Computed values

| Compound | Space group | System | Theory | Remark | ⁶⁹Ga isotropic hyperfine coupling [MHz] | b(⁶⁹Ga) (axial hf term, A∥ = a + 2b) [MHz] |
|---|---|---|---|---|---|---|
| GaN (gallium nitride) | - | boron at the gallium position paired with scandium at the gallium position, charge +1, spin 1/2, about Cs symmetry, nucleus: Ga with 4 N at 1.92 to 2.03 Å, 5.22 Å from the atom with the most spin, mean of 2 alike | r²SCAN on HSE06 geometries | the isotropic part lacks core polarization; in a test radical the isotropic part was over 25% off the all-electron value | -12.0 | 0.96 |
| beta-gallium oxide | C2/m | beryllium at the gallium position paired with lithium at the gallium position, charge 0, spin 1/2, on the Ga site with 4 O at a mean 1.84 Å and the Ga site with 4 O at a mean 1.84 Å, about C1 symmetry, nucleus: Ga with 6 O at 1.94 to 2.09 Å, 3.23 Å from the atom with the most spin | DD-PBE0 on HSE06 geometries | the isotropic part lacks core polarization | -19.1 | 0.39 |